Crystal; Space group; Case; Method; Result
AuGaTe2; I-42d; -; MACE-MPA-0 (machine-learned potential); min. optical phonon freq. at Γ (imag. as negative) 25.86 cm^-1
orthorhombic germanium(II) oxide; Pca2_1; -; BEEF-vdW; mean atomic volume 19.6 Å³/atom
Zr2TaVN4; P3m1; -; PBEsol; "min. optical phonon freq. at Γ (imag. as negative) 80.57 cm^-1; basal-plane ρ_e-ph at 300 K 72.91 μΩ-cm; phonon-induced electrical resistivity in the c direction at 300 K 53.81 μΩ-cm; electron-phonon coupling parameter 0.696; electron mean free path at 300 K 2.856 nm"
cubic NaSrAlH6; F-43m; sheared by +3% between the [001] and [110] axes; OFR2; theoretical bandgap 2.89 eV